Relaxed structures from a DFT study of Ti(N(CH3)2)3Cp adsorbed on Si-terminated C54-TiSi2(111) precovered with 8.8 Si per nm²

They can include metastable forms and reference structures, such as a clean host or a free molecule. Learned potentials proposed many of the starting structures, and made any amorphous part.

A slab (C11H23N3Si80Ti33), relaxed in rev-vdW-DF2 with the first 40 atoms held:
150
Lattice="13.9682 0 0 -5.9337 13.0041 0 0 0 27.5" pbc="T T F"
Si 10.981 0.555 6
Si 1.509 2.181 6
Si 6.006 3.806 6
Si 10.502 5.432 6
Si 1.03 7.057 6
Si 5.526 8.683 6
Si -3.946 10.308 6
Si 0.551 11.934 6
Si 8.08 1.548 6.934
Si -1.392 3.174 6.934
Si 3.104 4.799 6.934
Si 7.601 6.425 6.934
Si -1.871 8.05 6.934
Si 2.625 9.676 6.934
Si 7.122 11.301 6.934
Si -2.35 12.927 6.934
Ti 13.449 0.798 7.256
Ti 3.977 2.423 7.256
Ti 8.473 4.049 7.256
Ti -0.999 5.674 7.256
Ti 3.498 7.3 7.256
Ti 7.994 8.925 7.256
Ti -1.478 10.551 7.256
Ti 3.019 12.176 7.256
Ti 6.051 0.165 8.19
Ti 10.548 1.791 8.19
Ti 1.076 3.416 8.19
Ti 5.572 5.042 8.19
Ti 10.068 6.667 8.19
Ti 0.597 8.293 8.19
Ti 5.093 9.918 8.19
Ti -4.379 11.544 8.19
Si 1.948 1.04 8.512
Si 6.445 2.666 8.512
Si 10.941 4.291 8.512
Si 1.469 5.917 8.512
Si 5.965 7.542 8.512
Si -3.506 9.168 8.512
Si 0.99 10.793 8.512
Si 5.486 12.419 8.512
Si 8.513 0.425 9.434
Si 12.991 2.064 9.44
Si 3.535 3.678 9.419
Si 8.032 5.29 9.431
Si -1.434 6.941 9.419
Si 3.055 8.554 9.425
Si 7.541 10.176 9.432
Si -1.933 11.807 9.416
Si 4.316 1.301 9.704
Si 8.833 2.911 9.748
Si -0.64 4.55 9.696
Si 3.849 6.158 9.71
Si 8.34 7.782 9.711
Si -1.134 9.433 9.689
Si 3.374 11.039 9.728
Si 7.861 12.663 9.693
Si 10.893 0.644 10.646
Si 10.459 5.509 10.601
Si 1.427 2.254 10.671
Si 5.895 3.893 10.722
Si 0.947 7.134 10.668
Si 5.461 8.729 10.67
Si -4.047 10.373 10.662
Si 0.458 12.012 10.682
Ti 6.815 1.504 10.972
Ti 1.866 4.747 10.985
Ti 6.359 6.367 10.983
Ti -3.104 8.01 11.011
Ti 1.366 9.643 10.963
Ti -3.622 12.864 10.983
Ti 11.327 3.154 11.082
Ti 5.859 11.237 11.068
Ti 13.377 0.862 11.885
Ti 3.827 2.511 11.946
Ti -1.078 5.768 11.893
Ti 3.338 7.363 11.925
Ti 7.903 8.958 11.944
Ti -1.642 10.627 11.906
Ti 8.303 4.105 11.986
Ti 2.892 12.211 12.007
Si 4.781 0.149 12.169
Si 9.231 1.704 12.247
Si -0.169 3.413 12.161
Si 8.969 6.636 12.169
Si -0.597 8.313 12.186
Si 3.77 9.83 12.166
Si 8.316 11.509 12.177
Si 4.345 5.066 12.254
Si 5.306 12.784 13.05
Si 10.672 4.791 13.092
Si 5.584 7.717 13.116
Si 1.838 1.049 13.2
Si 6.248 2.62 13.172
Si 1.402 5.95 13.183
Si -3.633 9.191 13.222
Si 0.794 10.803 13.152
Si 7.094 0.404 13.483
Si 11.744 2.129 13.496
Si 7.205 6.12 13.542
Si 1.704 8.602 13.513
Si 6.217 10.074 13.504
Si 2.105 3.661 13.574
Si -2.618 7.037 13.609
Si -3.288 11.806 13.563
Si 0.143 2.279 14.342
Si 9.501 3.069 14.275
Si 4.513 3.847 14.329
Si 4.258 11.091 14.319
Si -0.868 12.03 14.345
Si -0.274 7.153 14.355
Si 8.64 10.42 14.366
Si 7.233 4.095 14.795
H 9.424 0.484 15.732
H 4.676 6.697 15.665
H 6.457 8.427 15.799
H 11.643 0.029 15.897
H 1.167 10.381 16.123
H 2.208 12.301 16.09
N 4.21 11.528 16.213
H 6.36 11.431 16.302
H 1.843 7.819 16.37
C 3.214 12.631 16.372
C 5.547 12.134 16.519
C 4.504 6.881 16.743
C 6.175 8.581 16.857
H 3.478 6.582 16.976
C 1.514 9.909 17.04
N 4.758 8.274 17.067
H 6.418 9.619 17.128
C 1.859 8.549 17.174
H 5.199 6.223 17.298
H 3.2 12.988 17.415
H 6.812 7.916 17.471
H 5.592 12.428 17.577
Ti 3.846 9.828 17.655
C 1.674 10.53 18.31
C 2.249 8.324 18.522
H 1.486 11.578 18.533
H 2.596 7.383 18.942
C 2.115 9.547 19.229
N 4.891 10.42 19.165
H 3.761 12.206 19.347
H 6.067 8.685 19.439
C 5.834 9.631 19.939
C 4.511 11.617 19.894
H 6.779 10.186 20.098
H 5.389 12.271 20.058
H 2.335 9.703 20.282
H 5.421 9.396 20.94
H 4.092 11.374 20.892

A slab (C11H23N3Si80Ti33), relaxed in rev-vdW-DF2 with the first 40 atoms held:
150
Lattice="13.9682 0 0 -5.9337 13.0041 0 0 0 27.5" pbc="T T F"
Si 10.981 0.555 6
Si 1.509 2.181 6
Si 6.006 3.806 6
Si 10.502 5.432 6
Si 1.03 7.057 6
Si 5.526 8.683 6
Si -3.946 10.308 6
Si 0.551 11.934 6
Si 8.08 1.548 6.934
Si -1.392 3.174 6.934
Si 3.104 4.799 6.934
Si 7.601 6.425 6.934
Si -1.871 8.05 6.934
Si 2.625 9.676 6.934
Si 7.122 11.301 6.934
Si -2.35 12.927 6.934
Ti 13.449 0.798 7.256
Ti 3.977 2.423 7.256
Ti 8.473 4.049 7.256
Ti -0.999 5.674 7.256
Ti 3.498 7.3 7.256
Ti 7.994 8.925 7.256
Ti -1.478 10.551 7.256
Ti 3.019 12.176 7.256
Ti 6.051 0.165 8.19
Ti 10.548 1.791 8.19
Ti 1.076 3.416 8.19
Ti 5.572 5.042 8.19
Ti 10.068 6.667 8.19
Ti 0.597 8.293 8.19
Ti 5.093 9.918 8.19
Ti -4.379 11.544 8.19
Si 1.948 1.04 8.512
Si 6.445 2.666 8.512
Si 10.941 4.291 8.512
Si 1.469 5.917 8.512
Si 5.965 7.542 8.512
Si -3.506 9.168 8.512
Si 0.99 10.793 8.512
Si 5.486 12.419 8.512
Si 8.514 0.423 9.436
Si 12.99 2.065 9.441
Si 3.535 3.679 9.419
Si 8.034 5.288 9.432
Si -1.434 6.939 9.419
Si 3.058 8.553 9.425
Si 7.538 10.177 9.433
Si -1.931 11.808 9.414
Si 4.316 1.302 9.704
Si 8.834 2.908 9.746
Si -0.64 4.549 9.697
Si 3.847 6.158 9.707
Si 8.339 7.782 9.713
Si -1.134 9.431 9.687
Si 3.378 11.037 9.734
Si 7.858 12.664 9.69
Si 10.45 5.509 10.602
Si 10.896 0.64 10.653
Si 1.428 2.256 10.672
Si 5.898 3.892 10.721
Si 0.943 7.134 10.67
Si 5.455 8.732 10.676
Si -4.042 10.371 10.652
Si 0.458 12.012 10.682
Ti 6.816 1.503 10.979
Ti 1.865 4.749 10.987
Ti 6.357 6.367 10.977
Ti -3.104 8.008 11.008
Ti 1.365 9.639 10.957
Ti -3.625 12.864 10.976
Ti 11.327 3.153 11.089
Ti 5.863 11.236 11.087
Ti 13.382 0.861 11.887
Ti 3.831 2.514 11.948
Ti -1.078 5.768 11.893
Ti 3.338 7.367 11.92
Ti 7.905 8.96 11.941
Ti -1.646 10.625 11.899
Ti 8.309 4.101 11.981
Ti 2.895 12.209 12.01
Si 8.324 11.508 12.15
Si 4.773 0.148 12.164
Si 9.233 1.699 12.241
Si -0.168 3.415 12.165
Si 4.346 5.07 12.245
Si 8.971 6.64 12.187
Si -0.598 8.314 12.195
Si 3.765 9.831 12.2
Si 10.675 4.813 13.088
Si 5.59 7.71 13.114
Si 0.776 10.798 13.132
Si 5.319 12.771 13.074
Si 1.848 1.054 13.195
Si 6.246 2.616 13.183
Si 1.402 5.956 13.182
Si -3.625 9.187 13.215
Si 7.096 0.398 13.491
Si 11.753 2.116 13.505
Si 7.18 6.074 13.515
Si 1.697 8.601 13.515
Si 6.215 10.061 13.548
Si 2.115 3.666 13.578
Si -2.601 7.048 13.615
Si -3.287 11.813 13.553
Si 0.152 2.28 14.342
Si 9.535 3.074 14.258
Si 4.517 3.875 14.33
Si 8.643 10.425 14.318
Si 4.231 11.101 14.319
Si -0.88 12.025 14.333
Si -0.257 7.162 14.381
Si 7.248 4.077 14.806
H 4.192 7.831 15.431
H 9.194 0.447 15.638
H 1.709 11.82 15.69
H 6.611 7.321 16.021
H 2.039 10.131 16.119
H 10.878 0.228 16.19
N 3.758 11.435 16.17
C 2.297 11.17 16.358
H 6.949 12.254 16.425
C 3.909 12.913 16.353
C 4.041 8.004 16.515
H 3.211 8.719 16.631
H 3.714 7.05 16.971
H 7.91 9.833 16.951
C 6.319 7.504 17.074
N 5.266 8.495 17.148
H 9.525 0.193 17.369
H 2.005 11.391 17.393
C 6.812 11.715 17.362
H 5.966 6.537 17.48
H 7.209 7.813 17.631
C 7.333 10.437 17.647
Ti 4.924 10.259 17.723
C 6.106 12.165 18.514
H 11.528 0.115 18.618
N 3.526 10.029 19.027
C 6.934 10.079 18.962
H 3.473 7.916 19.055
H 3.38 12.111 19.405
H 1.927 8.711 19.471
H 7.148 9.14 19.468
C 6.192 11.159 19.505
C 3.028 8.775 19.568
H 1.902 11.181 19.744
C 3.008 11.151 19.79
H 5.75 11.194 20.497
H 3.266 8.691 20.647
H 3.287 11.079 20.861

A slab (C11H23N3Si80Ti33), relaxed in rev-vdW-DF2 with the first 40 atoms held:
150
Lattice="13.9682 0 0 -5.9337 13.0041 0 0 0 27.5" pbc="T T F"
Si 10.981 0.555 6
Si 1.509 2.181 6
Si 6.006 3.806 6
Si 10.502 5.432 6
Si 1.03 7.057 6
Si 5.526 8.683 6
Si -3.946 10.308 6
Si 0.551 11.934 6
Si 8.08 1.548 6.934
Si -1.392 3.174 6.934
Si 3.104 4.799 6.934
Si 7.601 6.425 6.934
Si -1.871 8.05 6.934
Si 2.625 9.676 6.934
Si 7.122 11.301 6.934
Si -2.35 12.927 6.934
Ti 13.449 0.798 7.256
Ti 3.977 2.423 7.256
Ti 8.473 4.049 7.256
Ti -0.999 5.674 7.256
Ti 3.498 7.3 7.256
Ti 7.994 8.925 7.256
Ti -1.478 10.551 7.256
Ti 3.019 12.176 7.256
Ti 6.051 0.165 8.19
Ti 10.548 1.791 8.19
Ti 1.076 3.416 8.19
Ti 5.572 5.042 8.19
Ti 10.068 6.667 8.19
Ti 0.597 8.293 8.19
Ti 5.093 9.918 8.19
Ti -4.379 11.544 8.19
Si 1.948 1.04 8.512
Si 6.445 2.666 8.512
Si 10.941 4.291 8.512
Si 1.469 5.917 8.512
Si 5.965 7.542 8.512
Si -3.506 9.168 8.512
Si 0.99 10.793 8.512
Si 5.486 12.419 8.512
Si 8.518 0.417 9.441
Si 12.995 2.064 9.439
Si 3.538 3.679 9.42
Si 8.036 5.286 9.433
Si -1.433 6.944 9.415
Si 3.061 8.548 9.423
Si -1.933 11.808 9.415
Si 7.525 10.182 9.452
Si 4.319 1.3 9.709
Si 8.834 2.912 9.745
Si -0.64 4.549 9.691
Si 3.85 6.161 9.711
Si 8.332 7.773 9.696
Si -1.14 9.433 9.685
Si 3.38 11.03 9.728
Si 7.86 12.659 9.704
Si 10.898 0.654 10.62
Si 10.472 5.505 10.602
Si 1.432 2.253 10.666
Si 5.903 3.892 10.724
Si 0.947 7.132 10.66
Si 5.459 8.746 10.724
Si -4.055 10.372 10.663
Si 0.446 12.017 10.677
Ti 1.347 9.642 10.947
Ti 6.83 1.505 10.981
Ti 1.871 4.75 10.988
Ti 6.36 6.372 10.988
Ti -3.106 8.006 11.002
Ti -3.626 12.861 10.981
Ti 11.335 3.161 11.084
Ti 5.848 11.258 11.146
Ti 13.378 0.869 11.888
Ti -1.072 5.76 11.885
Ti 3.334 7.359 11.93
Ti 7.934 8.934 11.916
Ti -1.638 10.627 11.906
Ti 2.873 12.227 11.947
Ti 3.828 2.511 11.951
Ti 8.308 4.098 11.992
Si 3.713 9.827 12.145
Si 4.784 0.152 12.179
Si -0.155 3.411 12.153
Si 4.353 5.063 12.247
Si 8.972 6.621 12.161
Si -0.594 8.303 12.178
Si 8.311 11.499 12.203
Si 9.249 1.708 12.276
Si 5.227 12.979 13.04
Si 10.662 4.773 13.11
Si 1.849 1.047 13.195
Si 6.246 2.605 13.181
Si 1.386 5.957 13.186
Si 5.571 7.691 13.176
Si -3.62 9.184 13.213
Si 0.8 10.816 13.154
Si 7.116 0.39 13.511
Si 11.784 2.244 13.536
Si 7.219 6.123 13.548
Si 1.671 8.598 13.519
Si 2.108 3.666 13.578
Si -2.594 7.03 13.591
Si 6.353 9.968 13.568
Si -3.278 11.808 13.559
Si 4.358 11.08 14.12
Si 0.165 2.28 14.342
Si 9.451 3.076 14.323
Si 4.521 3.864 14.332
Si -0.86 12.038 14.349
Si -0.271 7.174 14.377
Si 8.677 10.394 14.39
Si 7.215 4.105 14.794
H 2.874 7.304 15.692
H -2.048 9.482 15.856
H 0.585 4.642 16.195
H 10.321 7.767 16.192
H 1.934 9.47 16.37
H -2.058 4.956 16.5
H 2.339 5.807 16.493
C 2.578 6.861 16.669
C -1.663 9.324 16.886
H -0.606 9.618 16.886
C 0.073 4.797 17.142
C -3.253 7.598 17.216
C -1.323 4.957 17.303
H 3.483 6.911 17.31
N 1.478 7.594 17.265
N -1.847 7.942 17.302
C 1.865 8.996 17.373
H 10.527 6.553 17.485
H -2.216 10.023 17.547
H 2.867 9.09 17.838
H 10.112 8.24 17.891
Ti -0.268 7.036 18.01
H 1.152 9.564 17.985
C 0.68 4.889 18.424
H 1.744 4.824 18.635
C -1.583 5.156 18.684
H 11.415 5.337 19.14
C -0.346 5.105 19.377
N -0.144 8.071 19.649
H -2.148 8.71 19.739
H 1.889 7.582 19.931
H -0.21 5.229 20.449
C -1.273 8.596 20.391
C 1.031 7.974 20.495
H -1.031 9.584 20.831
H 1.309 8.969 20.899
H -1.557 7.933 21.237
H 0.861 7.311 21.37

A slab (C11H23N3Si80Ti33), relaxed in rev-vdW-DF2 with the first 40 atoms held:
150
Lattice="13.9682 0 0 -5.9337 13.0041 0 0 0 27.5" pbc="T T F"
Si 10.981 0.555 6
Si 1.509 2.181 6
Si 6.006 3.806 6
Si 10.502 5.432 6
Si 1.03 7.057 6
Si 5.526 8.683 6
Si -3.946 10.308 6
Si 0.551 11.934 6
Si 8.08 1.548 6.934
Si -1.392 3.174 6.934
Si 3.104 4.799 6.934
Si 7.601 6.425 6.934
Si -1.871 8.05 6.934
Si 2.625 9.676 6.934
Si 7.122 11.301 6.934
Si -2.35 12.927 6.934
Ti 13.449 0.798 7.256
Ti 3.977 2.423 7.256
Ti 8.473 4.049 7.256
Ti -0.999 5.674 7.256
Ti 3.498 7.3 7.256
Ti 7.994 8.925 7.256
Ti -1.478 10.551 7.256
Ti 3.019 12.176 7.256
Ti 6.051 0.165 8.19
Ti 10.548 1.791 8.19
Ti 1.076 3.416 8.19
Ti 5.572 5.042 8.19
Ti 10.068 6.667 8.19
Ti 0.597 8.293 8.19
Ti 5.093 9.918 8.19
Ti -4.379 11.544 8.19
Si 1.948 1.04 8.512
Si 6.445 2.666 8.512
Si 10.941 4.291 8.512
Si 1.469 5.917 8.512
Si 5.965 7.542 8.512
Si -3.506 9.168 8.512
Si 0.99 10.793 8.512
Si 5.486 12.419 8.512
Si 8.513 0.425 9.434
Si 12.991 2.064 9.44
Si 3.535 3.679 9.419
Si 8.032 5.29 9.431
Si -1.433 6.942 9.419
Si 3.055 8.554 9.425
Si 7.541 10.176 9.432
Si -1.933 11.807 9.416
Si 4.316 1.301 9.704
Si 8.833 2.912 9.748
Si -0.64 4.55 9.696
Si 3.849 6.158 9.71
Si 8.34 7.782 9.711
Si -1.133 9.433 9.69
Si 3.374 11.039 9.729
Si 7.861 12.663 9.693
Si 10.894 0.645 10.644
Si 10.46 5.51 10.6
Si 1.427 2.254 10.671
Si 5.895 3.894 10.723
Si 0.947 7.135 10.669
Si 5.461 8.729 10.67
Si -4.047 10.373 10.662
Si 0.458 12.013 10.683
Ti 6.816 1.504 10.973
Ti 1.866 4.748 10.986
Ti 6.359 6.367 10.984
Ti -3.104 8.01 11.011
Ti 1.367 9.643 10.964
Ti -3.622 12.864 10.983
Ti 11.327 3.155 11.082
Ti 5.859 11.237 11.068
Ti 13.378 0.863 11.884
Ti 3.827 2.511 11.947
Ti -1.077 5.768 11.893
Ti 3.339 7.365 11.926
Ti 7.904 8.958 11.944
Ti -1.642 10.627 11.906
Ti 8.303 4.106 11.986
Ti 2.893 12.211 12.009
Si 4.781 0.15 12.169
Si 9.233 1.704 12.248
Si -0.169 3.414 12.161
Si 8.968 6.636 12.167
Si -0.596 8.313 12.188
Si 3.771 9.831 12.167
Si 8.315 11.509 12.177
Si 4.345 5.067 12.254
Si 5.308 12.789 13.046
Si 10.671 4.795 13.09
Si 5.583 7.716 13.118
Si 1.838 1.049 13.199
Si 6.248 2.62 13.174
Si 1.402 5.951 13.183
Si -3.632 9.191 13.221
Si 0.793 10.803 13.153
Si 7.095 0.404 13.486
Si 11.746 2.132 13.494
Si 7.207 6.122 13.544
Si 1.704 8.602 13.517
Si 6.219 10.072 13.505
Si 2.105 3.661 13.574
Si -2.616 7.039 13.609
Si -3.289 11.806 13.562
Si 0.143 2.28 14.342
Si 9.503 3.074 14.274
Si 4.512 3.849 14.33
Si 4.267 11.101 14.323
Si -0.87 12.032 14.343
Si -0.273 7.153 14.357
Si 8.641 10.417 14.367
Si 7.234 4.096 14.795
H 9.512 0.529 15.713
H 4.598 6.723 15.682
H 6.422 8.41 15.808
H 11.718 0.015 15.873
H 1.186 10.496 16.134
H 2.266 12.388 16.092
N 4.246 11.56 16.214
H 6.393 11.405 16.296
H 1.788 7.918 16.399
C 3.283 12.692 16.366
C 5.6 12.133 16.507
C 4.432 6.915 16.76
C 6.147 8.57 16.866
H 3.399 6.644 16.996
N 4.723 8.302 17.08
H 6.418 9.601 17.14
C 1.521 10.021 17.054
C 1.828 8.654 17.198
H 5.111 6.241 17.316
H 9.219 0.058 17.404
H 6.766 7.887 17.478
H 5.657 12.44 17.561
Ti 3.852 9.881 17.665
C 1.703 10.647 18.319
C 2.216 8.427 18.546
H 1.545 11.702 18.535
H 2.539 7.48 18.972
C 2.119 9.659 19.244
N 4.918 10.456 19.166
H 3.831 12.269 19.344
H 6.055 8.697 19.444
C 5.853 9.654 19.936
C 4.57 11.666 19.89
H 5.464 12.301 20.044
H 6.813 10.188 20.075
H 2.346 9.818 20.296
H 5.448 9.441 20.946
H 4.152 11.44 20.892
